First-principles data

ScTiMn3Ge in P6_3mc by PBEsol → bulk modulus 190 GPa
SrSn2Bi2As2 in R-3m by r2SCAN → bulk modulus 34 GPa